First-principles data

| compound | space group | case | theory | remark | substitution energy [eV] |
|---|---|---|---|---|---|
| Cu3Sn | P63/mmc | Sb substituting for Sn, 1 in 6 | LDA | doubtful: it includes the strain energy of another functional's geometry | 0.2 |
| AuInGa | F$\bar{4}$3m | Zn substitutional on In, site fraction 1/8 | GGA-PBEsol | - | 0.2 |
| InBP$_2$ | R3m | Ge substitutional on In, site fraction 1/7 | PET-OMat-S (machine-learned potential) | - | -0.4 |
| sellaite (magnesium fluoride) | - | Ag substitutional on Mg, -2.4% biaxial strain in the (001) plane, 1/8 doping | GGA-PBEsol | - | 8.1 |